Calculated properties

monoclinic B₂SbAs (space group Cm), Cm ordering, 50% unlike pairs
functional: PET-MAD-S 1.6 (machine-learned potential)
enthalpy of formation: 0.16 eV atom⁻¹

Sr2SiO4 (space group I4/mmm)
functional: TM
enthalpy of formation: -2.98 eV atom⁻¹
experiment: Sr2SiO4 (Pnma): formation enthalpy = -2270.5 kJ/mol, or -3.3617 eV/atom (298 K)

orthorhombic CoSi₂ (space group Pnnm)
functional: HSE06
remark: doubtful: it includes the strain energy of another functional's geometry
enthalpy of formation: -0.06 eV atom⁻¹
experiment: CoSi2 (Fm-3m): formation enthalpy = -103 kJ/mol

orthorhombic AlPb₂NbO₆ (space group Amm2)
functional: PBEsol
enthalpy of formation: -2.25 eV atom⁻¹

rhombohedral KZn₄P₃ (space group R3̄m)
functional: MACE-MPA-0 (machine-learned potential)
enthalpy of formation: -0.31 eV atom⁻¹

trigonal SeS₂ (space group P3̄m1)
functional: rev-vdW-DF2
enthalpy of formation: 0.13 eV atom⁻¹

MoRh2 (space group I4/mmm)
functional: r2SCAN+rVV10
remark: doubtful: it includes the strain energy of another functional's geometry
enthalpy of formation: -0.15 eV atom⁻¹

cubic YBi (space group Pm3̄m)
functional: PET-OMat-S (machine-learned potential)
enthalpy of formation: -0.61 eV atom⁻¹
experiment: YBi (NaCl type, Fm-3m): formation enthalpy = -44 kcal/mol, or -0.954 eV/atom

CdPb3S3Se (space group R3m)
functional: WC
remark: doubtful: it includes the strain energy of another functional's geometry
enthalpy of formation: -0.60 eV atom⁻¹

orthorhombic Zr₄TiNbN₆ (space group Amm2)
functional: PET-OMat-S (machine-learned potential)
enthalpy of formation: -1.61 eV atom⁻¹

tetragonal BaMgBi₂ (space group I4/mmm)
functional: r2SCAN
enthalpy of formation: -0.81 eV atom⁻¹

triclinic PbAuF₅ (space group P1̄)
functional: SevenNet-0 (machine-learned potential)
remark: doubtful: it relaxed to a cell whose proportions differ from the given one's by over 8%
enthalpy of formation: -1.62 eV atom⁻¹